formula  symmetry  method  remark  highest zone-center phonon frequency [cm-1]
RbCdSb  P4/nmm  PET-OMAD-S (machine-learned potential)  without LO-TO splitting  138